glassy In2O3, In atom (bonded to 5 O; 3.63 Å from the defect) at an O vacancy holding two H (charge 0; as two H on metals; the missing O was bonded to 4 In; nearest metals In at 2.0 Å, In at 2.2 Å, In at 2.3 Å, In at 2.6 Å and In at 3.7 Å) by LAK on r2SCAN geometries (remark: such values missed their lab check, which had only other elements; a learned potential made the glass) → ¹¹⁵In NQCC (C_Q) -139 MHz
(101)-oriented α-cristobalite SiO2 with a single-silanol surface concentration of 4.9 × 10¹⁴ cm⁻², C atom (bonded to 3 C and Y; one of 3 alike) of intact adsorbed Y(MeCp)3, surface coverage 0.61 nm⁻² by HSE06 ΔSCF on r2SCAN+rVV10 geometries (remark: its lab check passed, but had no case like this) → C 1s XPS peak position on a binding-energy scale zeroed at the adsorbate-free surface's vacuum level and calibrated with one measured line 289.28 eV
bare W(110), reaction [C4H12NSi]* + HfCp(NMe2)3 → NMe2* + [C4H12NSi]Hf(C5H5)(NMe2)2* (HfCp(NMe2)3 = (cyclopentadienyl)tris(dimethylamido)hafnium) at a full inhibitor layer of bis(dimethylamino)dimethylsilane (bound by SiMe2(NMe2)2 → SiC4H12N* + C2H6N*; 1.3 per nm²), 1.48 nm² cell, gas at 10 Pa by transition-state theory on rev-vdW-DF2//r2SCAN+rVV10 (remark: not checked against measurements; from a constrained structure, not a true saddle; with estimated vibrations) → log10 of the first-order rate constant for reaction of the adsorbed species, in s⁻¹, at 250 °C -29.3
amorphous HfO2 with 6.7 F per nm², reaction HfH4* → Hf vacancy + HfH4(g) at a top Hf atom (originally bonded to 5 F and 1 O), 1.19 nm² cell by ωB97M-V//r2SCAN+rVV10 (remark: not checked against measurements; one patch of a glass that a learned potential made; the surface is metastable, as it has a lower form) → ΔE_des of the etch product 5.26 eV
O-vacancy defect in low-density a-InGaZnO4 (5.24 g cm⁻³), 168-atom model no. 2, EF = E_CBM, chemical potential from ½O2 by HSE06 (relaxed in HSE06) (remark: a learned potential made the glass; not checked against measurements) → formation energy at the most stable site in charge state +2 2.31 eV, formation energy at the most stable site in charge state 0 2.03 eV
fcc Cu(111) with an ordered adlayer of one O atom per primitive surface cell, primitive surface cell by PBEsol + Boltzmann transport (remark: the same calculation in r2SCAN missed its lab check; the layer's order was imposed; the layer has no moiré or disorder to scatter from) → 1 - p (0 for a specular surface) 0.199, surface-scattering contribution to the resistivity–thickness product per surface, thick-film limit 2.30 μΩ cm nm
amorphous Si3N4 with surface densities of 4.3 NH2 and 4.3 NH per nm², reaction N-H* + Ru(tmm)(CO)3 → N-Ru(CO)3(tmm·H)* (Ru(tmm)(CO)3 = tricarbonyl(trimethylenemethane)ruthenium) at a full inhibitor layer of HCOOH (bound by HCOOH + NH2* → CHO2* + NH3; 4.3 per nm²), 1.16 nm² slab cell, gas phase at 10 Pa by transition-state theory on ωB97M-V//r2SCAN+rVV10 (remark: not checked against measurements; from a constrained structure, not a true saddle; its edge-sharing tetrahedra may be unusually reactive; one patch of a glass that a learned potential made; the product can fall back, so it assumes a further step that takes 1 s; the slab has a lower form; the true top may be higher; with estimated vibrations) → log10 of the net turnover frequency in s⁻¹ at 150 °C, neglecting competing reactions -12.1, log10 of the net turnover frequency in s⁻¹ at 250 °C, neglecting competing reactions -11.1, log10 of the net turnover frequency in s⁻¹ at 350 °C, neglecting competing reactions -11.4
non-crystalline In-Ga oxide of metal composition In:Ga = 1:1, O atom (bonded to 4 In; 2.76 Å from the defect) at an O vacancy (charge +2; the missing O was bonded to 3 In; nearest metals In at 1.9 Å, In at 2.3 Å, In at 2.4 Å, In at 3.1 Å and Ga at 3.2 Å) by HSE06 on r2SCAN geometries (remark: such values missed their lab check; a learned potential made the glass) → ¹⁷O quadrupolar coupling constant C_Q 1.82 MHz